Simulation summary

[DFT (r2SCAN)] NpI3 [P63/m], (0001) surface, 6.8 Å film (remark: not the ground state): electron affinity χ = 4.8 eV
[DFT (PBEsol)] In2GaAs2Sb [I-4m2], (100) surface, 8.6 Å film: electron affinity χ = 4.1 eV
[DFT (r2SCAN)] Pb3Sn2S2Te3 [Cm], (010) surface, 4.4 Å film: electron affinity χ = 3.3 eV
[hybrid DFT (HSE06)] Ag2CuInS4 [I-4], (100) slab, 5.6 Å film: electron affinity χ = 4.3 eV
[hybrid DFT (HSE06)] BaCaZnAs2 [Cmc21], (110) surface, 16.7 Å film: electron affinity χ = 1.7 eV
[DFT (r2SCAN)] SrInClBr2 [P2_1/m], (010) slab, 11.8 Å film: electron affinity χ = 2.2 eV
[DFT (PBEsol)] K2Ag2GeSe4 [Fddd], (010) slab, 10.2 Å film: electron affinity χ = 3.7 eV
[TM] HfSn2S3Se3, neutral Sn on the S site (next to 3 Sn) in a sheet, 27-atom cell (remark: doubtful): electron affinity χ = 5.2 eV